o-HfO2 (Pca21), missing Hf atom, total magnetization (μB): 0 for q = -2, 1 for q = -3, metastable minimum for q = -2 / DD-r2SCAN (remark: a lower electronic state was found; one charge is never the lowest (negative U); one vibration describes it poorly; such values missed their lab check) / Huang Rhys factor (charge -2, from the geometry of charge -3): 61 / effective phonon energy (charge -2, along the -2/-3 configuration coordinate): 35 meV / Huang Rhys factor (charge -3, from the geometry of charge -2): 190 / effective phonon energy (charge -3, along the -2/-3 configuration coordinate): 24 meV
Si-terminated IrSi(011) surface with one Si atom at 2.7 Å depth replaced by Ga, crystal axes b, a, c in order of increasing length / rev-vdW-DF2 (remark: this method missed its lab check on pure metals) / substitution energy (Ga taken from gaseous GaH3 minus 3/2 H2, Si returned to solid Si): -0.69 eV / segregation energy (from the like site 4.5 Å deep, negative if this site is favored): -0.08 eV
amorphous In-Ga-Zn-O (In:Ga:Zn = 4:1:1), O atom (bonded to 3 In and 1 Zn at 2.10 to 2.34 Å), undefected host, quenched structure no. 4 / LAK on r2SCAN geometries (remark: such values missed their lab check; a learned potential made the glass) / quadrupole coupling C_Q of ¹⁷O: -3.95 MHz
β-Ga2O3 (C2/m), C dopant on an O site, charge +3, spin 1/2, on the O site with 3 Ga at a mean 1.91 Å, about C1 symmetry, nucleus: Ga with 3 O at 1.81 to 1.86 Å and 1 C at 2.01 Å, 2.01 Å from the atom with the most spin / PBEsol on HSE06 geometries (remark: this charge is never the stable one; the isotropic part lacks core polarization) / isotropic ⁶⁹Ga hyperfine coupling a: 79.4 MHz / axial ⁶⁹Ga hyperfine coupling b (A∥ = a + 2b): 15.2 MHz
gaseous W(CO)(NH3), name: ammine(carbonyl)tungsten / PBE0-D3(BJ)//ωB97X-D3(BJ) (remark: not checked against measurements; an electronic state is unsure) / anion vertical detachment energy: 0.77 eV
gaseous Mo(CO)5(N2), name: pentacarbonyl(dinitrogen)molybdenum / PBE0-D3(BJ)//ωB97X-D3(BJ) (remark: not checked against measurements) / adiabatic ionization energy: 8.23 eV / vertical electron affinity: 0.57 eV / adiabatic electron affinity (the anion is in loosely held pieces): 1.18 eV / anion vertical detachment energy (the anion is in loosely held pieces): 2.25 eV
amorphous In-Ga-Zn-O (In:Ga:Zn = 1:1:4), O atom (bonded to 4 Zn; 3.74 Å from the defect) at interstitial H (charge +1; as a hydroxyl; nearest metals Zn at 2.3 Å, Zn at 2.4 Å, Zn at 2.4 Å, Zn at 2.6 Å and Zn at 2.7 Å) / LAK on r2SCAN geometries (remark: such values missed their lab check; a learned potential made the glass; includes a lasting rearrangement of the glass) / quadrupole coupling C_Q of ¹⁷O: -2.06 MHz
gaseous CH2=CMeCOOMe, name: methyl methacrylate / r2SCAN-D4//ωB97X-D3(BJ) (remark: this method's mean absolute error is over its lab check's limit; the ion is at best metastable) / adiabatic electron affinity: 0.06 eV
gas-phase reaction Ru(dmpd)2 → Ru(CH3C(CH2)CHC(CH2)CH2) + Hdmpd, Hdmpd: 2,4-dimethyl-1,3-pentadiene, dmpd: 2,4-dimethylpentadienyl / ωB97M-V//PBE0-D3(BJ) (remark: not checked against measurements) / reaction enthalpy at 298 K: 398.5 kJ/mol
gas-phase dissociative ionization e⁻ + Hf(NMe2)3(OEt) → Hf(NMe2)2(OEt) + NMe2⁺ + 2 e⁻ / PBE0-D3(BJ)//ωB97X-D3(BJ) (remark: not checked against measurements; a ground state's spin is unsure; the ion is taken intact, though it has a lower isomer) / thermochemical threshold energy at 0 K: 12.59 eV
gas-phase electron collision with CH3CF=CH2 that yields a singly charged atomic fluorine cation, neutral CH3CCH2 and 2 free electrons, parent molecule: 2-fluoropropene / CCSD(T)//ωB97X-D3(BJ) / thermochemical threshold energy at 0 K: 22.63 eV
pristine Mo(110), reaction Mo(NtBu)2(NMe2)2 → Mo(NtBu)(NMe2)2* + NtBu* (Mo(NtBu)2(NMe2)2 = bis(tert-butylimido)bis(dimethylamido)molybdenum) at a full inhibitor layer of pyridine (bound by pyridine → C5H4N* + ½ H2; 4.6 per nm²), surface cell area 1.54 nm² / optB88-vdW//r2SCAN+rVV10 (remark: not checked against measurements; from a constrained structure, not a true saddle; the inhibitors move aside, over an unknown barrier) / transition-state energy (relative to the separated reactants): 7.94 eV / activation barrier (from the adsorbed state): 8.92 eV / shift of the transition-state energy by the inhibitor (inhibited less uninhibited surface, each at its best site): 12.16 eV
bare Cu(111), tetrakis(dimethylamido)zirconium adsorbed on a full inhibitor layer of acetylacetone (enol) (bound by Hacac → C5H7O2* + ½ H2; 2.7 per nm²), less one molecule per cell,, 1.48 nm² cell / r2SCAN+rVV10 (remark: the inhibitors move aside, over an unknown barrier) / shortest distance from the molecule's N to the surface's Cu: 2.05 Å / shortest distance from the molecule's Zr to the surface's Cu: 2.87 Å / height of the precursor's Zr above the undisturbed layer's top heavy atom: -1.0 Å / net Bader charge of the adsorbed molecule: 0.02 e
the reaction NH2N* → NHN* + H* on W(110) / rev-vdW-DF2 (remark: this method missed its lab check) / activation barrier from the adsorbed reactant: 1.13 eV
pristine Ru(0001), reaction HfCl4 → HfCl4* (between the inhibitors) at a full inhibitor layer of butanal (bound by butanal → C4H7O* + ½ H2; 3.8 per nm²), A = 1.57 nm², P = 10 Pa / transition-state theory on r2SCAN+rVV10 (remark: not checked against measurements; from a constrained structure, not a true saddle; the inhibitors move aside, over an unknown barrier; the top may be a constrained point on the way into the layer; with estimated vibrations) / log10 of the net rate per site in s⁻¹, ignoring competing reactions (150 °C): 1.5 / log10 of the net rate per site in s⁻¹, ignoring competing reactions (250 °C): 1.1 / log10 of the net rate per site in s⁻¹, ignoring competing reactions (350 °C): 0.9
α-cristobalite SiO2 (101) with silanol number αOH = 4.9 nm⁻² (single silanols), Mo atom (in C5MoO5; bonded to 5 C, and to O of the surface) of the adsorbed product of the step Mo(CO)6 → Mo(CO)5* + CO, θ = 0.61 nm⁻² / HSE06 ΔSCF on r2SCAN+rVV10 geometries (remark: its lab check passed, but had no case like this; its calibration, in a metal, may not carry over; the product may have lower forms; less sure for a transition metal in a compound) / core-level Mo 3d5/2 binding energy (from the vacuum level of the adsorbate-free surface, calibrated to one measured line): 233.88 eV
amorphous In2O3, In atom (bonded to 6 O; 2.87 Å from the defect) at interstitial H (charge +1; as a hydroxyl; nearest metals In at 2.9 Å, In at 2.9 Å, In at 2.9 Å, In at 3.1 Å and In at 3.1 Å) / HSE06 on r2SCAN geometries (remark: such values missed their lab check, which had only other elements; a learned potential made the glass) / quadrupole coupling C_Q of ¹¹⁵In: 242 MHz
H_i defect in amorphous In-Ga-Zn oxide, cation ratio In:Ga:Zn = 2:2:1 / DD-PBE0 (remark: a learned potential made the glass; not checked against measurements; some of its traps are shallow in r2SCAN, and may ionise in a larger cell) / standard deviation over sites of the energy as a hydroxyl beside two trapped electrons less that as a hydride (charge -1): 0.38 eV
W substituting for Si at the (114)[1-10] symmetric tilt grain boundary in C11b WSi2, substituting for Si 1.7 Å from the boundary plane, one antisite atom per 0.82 nm² / DFT (r2SCAN) (remark: not checked against measurements) / segregation energy from a substitutional site in bulk WSi2 (negative if bound): -1.89 eV
porous organosilicate glass (SiCOH) with two methyl groups to three Si (modelled as Si27C18O45H54), one Xe atom, at one cell's lowest site, centred 3.23 Å from the nearest atom of the undisturbed glass, closest contact Xe to H 3.27 Å / PBE0-D3(BJ) on r2SCAN+rVV10 geometries (remark: not checked against measurements; the glass is a bond-switching model) / solution energy (from the free gas, negative if bound): -0.29 eV
polar orthorhombic (Pca21) ZrO2 with Ge on 6.25% of the cation sites, clamped to the polar phase's (001) plane at -3% biaxial strain, in its own lowest orientation, one quasi-random Zr30Ge2O64 cell / r2SCAN+rVV10 (remark: not checked against measurements) / shortest edge of the pseudocubic cell: 4.891 Å / middle edge of the pseudocubic cell: 5.137 Å / longest edge of the pseudocubic cell: 5.341 Å
gas-phase reaction In(nBu)Cl2 → InHCl2 + C4H8, C4H8: 1-butene / ωB97M(2)//PBE0-D3(BJ) (remark: not checked against measurements) / reaction enthalpy at 298 K: 113.1 kJ/mol
InGaZnO4 in the amorphous phase, O atom (neighbours Ga at 1.91 Å (which has 4 O), Ga at 2.01 Å (4 O), Zn at 2.07 Å (5 O), In at 2.16 Å (5 O); 2.56 Å from the defect) at an O vacancy holding one H (charge +1; as H on metal; the missing O was bonded to 3 In and 1 Ga; nearest metals Ga at 1.9 Å, In at 2.2 Å, In at 2.4 Å, In at 2.6 Å and Ga at 3.6 Å) / LAK on r2SCAN geometries (remark: such values missed their lab check; a learned potential made the glass) / quadrupole coupling C_Q of ¹⁷O: -1.91 MHz / field-gradient asymmetry η: 0.70
amorphous In-Ga-Zn oxide (In:Ga:Zn = 2:1:1), O atom (bonded to 1 In, 1 Ga and 1 Zn; to 2 In and 1 Ga without the defect; 3.81 Å from the defect) at an O vacancy holding one H (charge -1; as H on metal; the missing O was bonded to 3 In and 1 Zn; nearest metals Zn at 1.8 Å, In at 2.2 Å, In at 2.7 Å, In at 2.8 Å and In at 3.4 Å) / DFT (r2SCAN) (remark: not checked against measurements; a learned potential made the glass; it may ionize in a larger cell; metals trap two of the electrons, and in HSE06 such forms are almost never as stable as charge +1; without the cell's charged background, about 0.2 eV higher per unit of positive charge; with the core hole its sign may differ) / initial-state O 1s binding-energy shift (relative to its element's mean in the defect-free film): -0.52 eV / initial-state O 1s binding-energy shift (relative to the same atom without the defect): -0.53 eV